First-principles data

compound	space group	functional	lowest optical phonon at the zone centre (negative if imaginary) [cm⁻¹]
PdS4Sn	C2/m	rVV10	101.9